{"formula": "Pb2CdSTe2", "sg": "P-3m1, trigonal", "case": "(11-20) slab, 10.8 Å thick layer", "xc": "LDA", "calculated smallest direct gap [eV]": 0.870}
{"formula": "Nb2Rh2InSb", "sg": "I-42d", "xc": "PBEsol", "calculated smallest direct gap [eV]": 0.280}
{"formula": "Hf3S4SeTe", "sg": "Cm, monoclinic", "case": "nanosheet, 1-layer-thick film", "xc": "r2SCAN+D3(BJ)-ATM", "calculated smallest direct gap [eV]": 0.647}
{"formula": "NaScS2", "sg": "R-3m, rhombohedral", "xc": "r2SCAN", "calculated smallest direct gap [eV]": 2.820}
{"formula": "LaYAsSb", "sg": "R3m", "case": "(11-20) surface, 6.5 Å film", "xc": "HSE12s", "calculated smallest direct gap [eV]": 0.256}
{"formula": "cesium hexafluorotitanate(IV)", "sg": "Fm-3m, cubic", "case": "(110) slab, 9.5 Å thick layer", "xc": "HISS+SOC", "calculated smallest direct gap [eV]": 8.093}
{"formula": "ordered Cs0.5Rb0.5ZnP", "sg": "P-3m1, trigonal", "xc": "r2SCAN+D3(BJ)-ATM", "calculated smallest direct gap [eV]": 1.160}
{"formula": "ZnGaNO", "sg": "Pmc21, orthorhombic", "case": "(010) slab, 11.2 Å thick layer", "xc": "HLE17", "calculated smallest direct gap [eV]": 2.001}
{"formula": "PdSe6I2", "sg": "P-1", "case": "sheet, 3 layers", "xc": "HSE06+D3", "calculated smallest direct gap [eV]": 1.802}
{"formula": "In2AlN3", "sg": "P-3m1", "xc": "HSE06", "calculated smallest direct gap [eV]": 2.321}
{"formula": "Ca3InN3", "sg": "P63/m, hexagonal", "case": "(0001) slab, 7.5 Å thick layer", "xc": "PBEsol", "calculated smallest direct gap [eV]": 1.093}
{"formula": "In5NAs3Sb", "sg": "R3m, rhombohedral", "case": "(11-20) slab, 8.4 Å thick layer", "xc": "HSE06", "calculated smallest direct gap [eV]": 0.984}